Calculated properties

- Sb on 1L 1T-PtS<sub>2</sub> (one adsorbed atom): r²SCAN+rVV10 (remark: functionals disagree on its spin) shortest distance to an S atom at the most stable adsorption site 2.37 Å, height above the topmost atom of the clean surface at the most stable adsorption site 2.31 Å, net Bader charge at the lowest-energy adsorption site 0.37 e, abs(μ<sub>spin</sub>) on the adatom (Hirshfeld, lowest site) 0.94 μ_B
- a single S adatom on monolayer 1T-HfS2: r²SCAN+rVV10 shortest distance to an S atom at the most stable adsorption site 2.08 Å, height above the topmost atom of the clean surface at the most stable adsorption site 0.65 Å, net Bader charge at the lowest-energy adsorption site -0.55 e, abs(μ<sub>spin</sub>) on the adatom (Hirshfeld, lowest site) 0.00 μ_B